Calculated properties

| formula | system | theory | remark | result |
|---|---|---|---|---|
| I-42d AgInSe2(110) with a P-4m2 AlInAs2(112) [zincblende (110)] overlayer, coincidence cell 2 | - | r2SCAN+rVV10 | - | separation work 1.25 J/m^2; minimum distance across the interface 2.41 Å; interface dipole Δ -0.16 eV |
| Ge in place of Si at the interface of SiO2 on Si(001), abrupt model | 1.69×10¹⁴ per cm² | DFT-HSE06 | energies inside the oxide are probably several eV too high; an idealized interface; this method failed its lab check | ΔE vs. main interface site (Si site, Si interior) 0.05 eV; energy difference ΔE (substitutional site in the 2nd Si atomic plane minus main interfacial site) 0.00 eV; ΔE (substituting for Si in bulk SiO2, relative to the main interface site) 3.75 eV |
| P-3m1 PtSe2(0001)/Fm-3m BaF2(111) contact | - | r2SCAN+rVV10 with HSE06 band edges | this method failed a lab check: a barrier's change between two metals on one substrate | barrier height ΦBn 4.59 eV; barrier height ΦBp 4.24 eV |
| SrZrO3/SrZr0.75Hf0.25O3 heterojunction, coherently strained to (001)-oriented SrZrO3 | - | a dielectric-dependent hybrid + SOC | - | valence band offset of SrZrO3 with respect to SrZr0.75Hf0.25O3 0.002 eV; calculated band gap Eg of SrZrO3 5.925 eV; calculated band gap Eg of SrZr0.75Hf0.25O3 6.027 eV |